[PBE+D3(BJ)] BiSbSe₂Te [C2/m], 2D form, 1-layer-thick film: cleaving energy = 0.41 J/m²
[LDA] AgAlSb₄O₁₂ [P2/m], Sn-on-Sb substitution (site 2 of 2), 12.5% Sn-doped: DOS within ~0.4 eV of EF = 0.135 states/eV per atom
[PBEsol] Rb2ClI [P4/mmm], (110) surface, 14.6 Å film: surface energy per unit area = 0.14 J/m²
[RPBE] Li, (110)-oriented film, roughly 10 angstroms thick: work function φ = 3.48 eV
[LDA] Ti₂AgIn(110) surface [P4mm], 4.6 Å thick layer: work function φ = 4.56 eV
[PBE] Ba₄FeNiO₈ [Pc]: DOS within ~0.4 eV of EF = 0.335 states/eV per atom, spin polarization near the Fermi level = 51.80 %, maximum atom-resolved spin moment = 2.440 μB
[PBE] Ni₂AlAs [Pmn2₁]: atomic volume = 13.6 Å³ per atom
[PBEsol] CdSnSeTe(112̄0) surface [R3m], 8.5 Å thick layer: ionization potential (IP) = 4.52 eV